Computed values

Formula, System, Theory, Remark, "E(+2/0) − E_V, with E_V of amorphous InGa3Zn2O8 [eV]"
O vacancy near the amorphous Al2O3/amorphous InGa3Zn2O8 interface, "site with 2 Ga and 1 Zn neighbors in amorphous InGa3Zn2O8, 3.9 Å away from interface 2", HISS, one site in one model; the glass itself may hold the carrier; a lower structure may be missing; the same calculation in HSE06 missed its lab check, 3.30